| Formula | Symmetry | Case | Functional | Remark | Electron capture cross section by direct multiphonon emission at 300 K for the defect in charge state -1 [cm²] |
|---|---|---|---|---|---|
| zinc-blende SiGe | F$\bar{4}$3m, No. 216 | $\mathrm{Au_{Si}}$, an ordered alloy, net spin 0 μB at charge -1 and 1 μB at charge -2 | DD-r2SCAN + one-dimensional multiphonon theory with HSE06 coupling | the spin is unsure; the same atoms are lower as another defect; such values missed their lab check badly, and real capture can be far faster | 3.3e-17 |